Computed values

When the reaction O-GeCl3* + H2O → O-GeCl2(OH)* + HCl (co-reactant's ligand exchange; following O-H* + GeCl4 → O-GeCl3* + HCl; the grafted Ge is bonded to one O of the surface) on α-cristobalite SiO2(101) with a single-silanol surface concentration of 4.9 × 10¹⁴ cm⁻² (1.63 nm² supercell) is calculated with r2SCAN+rVV10 (remark: not checked against measurements), the E(pre-reaction complex) − E(surface) − E(gas-phase reactant) is -0.74 eV, the reaction energy from separated reactants to separated products is 0.04 eV, the net energy change for adsorption plus surface reaction, starting from separated reactants and excluding product desorption is -0.44 eV and the desorption energy of the gas-phase product is 0.48 eV.
When the reaction GeH4(g) → GeH3* + H* (dissociative adsorption) at two top atoms that face each other across a trough (bare Si and bare Si) on Si(110) surface with its remaining dangling bonds terminated by H (1.25 nm² surface cell) is calculated with rev-vdW-DF2//r2SCAN+rVV10 (remark: not checked against measurements), the adsorption energy before reaction, E(adsorbed) − E(separated) is -0.28 eV and the ΔE_rxn from the separated reactants to the product is -2.47 eV.
When the etch step (*N)2(*NH)SiCl + H2O(g) → (*N)(*NH)SiCl(OH) + *NH (H2O breaking the Si-N back bond (to *N)) on β-Si3N4(0001) with a mixed termination of 6.0 NH and 6.0 Cl per nm² (1.50 nm² surface cell) is calculated with HSE06-D3(BJ)//r2SCAN+rVV10 with a ωB97M-V cluster correction (remark: not checked against measurements), the E_ads = E(surface + reactant) − E(surface) − E(reactant) is -0.15 eV and the reaction energy ΔE_r (product relative to isolated reactants) is 0.57 eV.